Simulation summary

crystal & space group & theory & remark & γ_surf [J m⁻²] \\
\hline
Al3CuHf2(0001) surface & R-3m & r2SCAN+rVV10 & - & 2.33 \\
SnGaCa(10-16) surface & P63/mmc & r2SCAN meta-GGA & - & 0.76 \\
Al2Pt5Sc(114) surface & I4/mmm & r2SCAN meta-GGA & - & 1.67 \\
In2Cu2Se3S(101) surface & C2 & r2SCAN meta-GGA & - & 0.48 \\
Co2Fe7Lu3(11-20) surface & R-3m & r2SCAN meta-GGA & - & 2.01 \\
ordered GaSb0.125As0.875(331) surface & F-43m & r2SCAN meta-GGA & may be polar & 0.86 \\
Al14Ca11O32(100) surface & C2 & r2SCAN meta-GGA & may be polar & 1.36 \\
NbZrSi(110) surface & I4/mmm & DFT (PBEsol) & - & 2.32 \\